According to rev-vdW-DF2, CH3N(CH3)CH2C(CH3)(O)O adsorbed on Cu(111) has a minimum adsorbate–surface O–Cu distance of 1.95 Å, a C–N bond length in the adsorbate of 1.48 Å, a longest C-C bond length in the adsorbate of 1.56 Å and a longest C-O bond length in the adsorbate of 1.43 Å.
According to r2SCAN+rVV10, tBuCOOH adsorbed on bare Cu2O(111) (coverage 0.81 per nm², intact) has a shortest O-Cu bond length between adsorbate and surface of 1.84 Å, a H-bond distance (shortest), adsorbate O-H donor, H···O acceptor of 1.48 Å, a largest adsorption-induced change in O-H bond length of 0.073 Å and a largest adsorption-induced change in C-O bond length of -0.062 Å.